{"formula": "rhombohedral LaAlO3", "sg": "R-3c", "case": "+2% biaxial strain in the (11-20) plane", "xc": "LDA", "conduction-band effective mass [m_e]": 0.56}
{"formula": "Ga₄Te₂SeS", "sg": "P3m1", "xc": "PBEsol+D3(BJ)", "remark": "doubtful: the gap is so narrow that the bands may be inverted", "conduction-band effective mass [m_e]": 0.09}
{"formula": "LaScTa₂O₈", "sg": "Cm", "xc": "GGA-PBEsol", "conduction-band effective mass [m_e]": 1.52}
{"formula": "MgCd₂ZnO₄", "sg": "Pm", "xc": "GGA-PBEsol", "conduction-band effective mass [m_e]": 0.13}
{"formula": "ZrCoBi", "sg": "F-43m", "case": "under biaxial strain of +1.5% in the (110) plane", "xc": "GLLB-SC", "remark": "doubtful", "conduction-band effective mass [m_e]": 1.36}
{"formula": "Li₂GaAlO₄", "sg": "C2/m", "case": "under biaxial strain of -1% in the (001) plane", "xc": "PBE+D3", "conduction-band effective mass [m_e]": 0.48}
{"formula": "NaAgIBr", "sg": "R3m", "xc": "rSCAN", "conduction-band effective mass [m_e]": 0.27}
{"formula": "InGaSe2", "sg": "R3m", "xc": "PBEsol+D3(BJ)", "conduction-band effective mass [m_e]": 0.07}